## LaLuAsBi (space group R3m)
r²SCAN results
formation energy from the elements: -1.4 eV per atom

## LaCoAs (space group I41md)
r²SCAN results
formation energy from the elements: -0.9 eV per atom

## Ba4Mg3Zn (space group P4/mmm)
AM05 results
formation energy from the elements: -0.1 eV per atom

## LuTiNO2 (space group Imma)
r²SCAN results
formation energy from the elements: -2.9 eV per atom

## TiCr2AlC2 (chromium titanium aluminum carbide) (space group P63/mmc)
rVV10 results
remark: doubtful: it includes the strain energy of another functional's geometry
formation energy from the elements: -0.4 eV per atom

## Sc4CuO7 (space group C2/m)
LDA results
remark: doubtful: it includes the strain energy of another functional's geometry
formation energy from the elements: -3.3 eV per atom

## As4SeO7 (space group P-1)
r2SCAN+D4 results
remark: doubtful: it includes the strain energy of another functional's geometry
formation energy from the elements: -1.1 eV per atom

## Nb2WVSe8 (space group Cmmm)
GGA-PBEsol results
formation energy from the elements: -0.5 eV per atom

## Pt5Ni2Ge4 (space group P3m1)
MACE-MPA-0 (machine-learned potential) results
formation energy from the elements: -0.3 eV per atom

## Pt4B (space group R-3m)
SCAN results
remark: doubtful: it includes the strain energy of another functional's geometry
formation energy from the elements: -0.2 eV per atom

## In3Al5PAs7 (space group Pm)
SCAN+rVV10 results
remark: doubtful: it includes the strain energy of another functional's geometry
formation energy from the elements: -0.5 eV per atom

## Co3Ir (space group Immm)
MACE-MPA-0 (machine-learned potential) results
formation energy from the elements: 0.1 eV per atom

## Sn4PbAs2 (space group P1)
LDA results
remark: doubtful: it includes the strain energy of another functional's geometry
formation energy from the elements: 0.0 eV per atom

## Si5GeSn4 (space group R3m)
r²SCAN results
formation energy from the elements: 0.1 eV per atom

## LaCr2SiGeC (space group P4mm)
PET-OMat-S (machine-learned potential) results
formation energy from the elements: -0.4 eV per atom

## W2RuPt (space group P4/mmm)
r²SCAN results
formation energy from the elements: -0.1 eV per atom